## Al₅PAs₄ (space group Cm, #8), neutral P_As center (site 4 of 4), 30-atom simulation cell
LDA results
calculated largest E_g near the Fermi energy: 1.486 eV
calculated HOMO-LUMO energy gap ΔE_HL: 1.486 eV

## BaPtP (space group P213), As substituting for P, 1 in 16
LDA results
substitutional energy: 0.39 eV

## SnGeSc2Sb2S8 (space group C222)
PBE results
remark: doubtful: the gap is so narrow that the bands may be inverted
average electron effective mass: 0.20 m0

## NaSmS2 (space group R-3m)
LDA results
formation enthalpy: -1.79 eV per atom

## rock-salt SnSe (space group Fm-3m), (110) surface, 14.7 Å film
WC results
work function: 4.11 eV
experiment: SnSe (Pnma): work function = 3.9 eV

## carbon (C) (space group Fd-3m, #227), B_C center, 1-in-32 replacement
optB88-vdW results
remark: doubtful
total spin magnetic moment of the cell: 0.343 Bohr magnetons
maximum site-projected spin moment: 0.029 Bohr magnetons

## rock-salt barium telluride (space group Fm-3m, #225)
PBE results
remark: doubtful: it includes the strain energy of another functional's geometry
formation enthalpy: -1.80 eV per atom
experiment: formation enthalpy = -269.6 kJ/mol

## TiSeS (space group P-3m1), neutral S vacancy, 24-atom cell
optB88-vdW results
remark: doubtful
electronic density of states near the Fermi level (within about 0.4 eV): 0.485 states/eV per atom

## ZrCu2Cd (space group Fm-3m), (110) surface, 9.1 Å film
PBE results
electronic density of states near the Fermi level (within about 0.2 eV): 0.568 states/eV per atom

## Li2Mg (space group Cmcm), (100) surface, 9.8 Å film
PBE results
surface energy γ: 0.59 J m⁻²

## SrPtIn₂(001) surface (space group Cmcm, #63), d_slab = 16.0 Å
PBE results
work function: 3.85 eV

## Ge₂SiC(11-20) surface (space group P3m1, #156), d_slab = 7.0 Å
LDA results
remark: doubtful: it includes the strain energy of another functional's geometry
surface energy γ: 0.70 J m⁻²

## tantalum iridium telluride (TaIrTe₄), two-dimensional (2D) nanosheet
r2SCAN results
conduction band minimum below the vacuum level: 4.50 eV

## BaGaO₂F (space group P4/mmm, #123)
r2SCAN+rVV10 results
Voigt–Reuss–Hill shear modulus: 89.29 GPa
E_Hill: 222.8 GPa
elastic constant C11: 260.3 GPa
elastic constant C12: 133.7 GPa
elastic constant C13: 84.45 GPa
elastic constant C33: 216.2 GPa

## Tl₃AsSe₂S (space group Cm, #8)
MACE-MPA-0 (machine-learned potential) results
polycrystalline shear wave velocity: 0.712 km/s
Debye characteristic temperature from elastic data: 75.77 K

## 4H-germanium (space group P6₃/mmc, #194), As_Ge center (site 1 of 2), 1-in-32 replacement
PET-OMAD-S (machine-learned potential) results
substitutional energy: 0.37 eV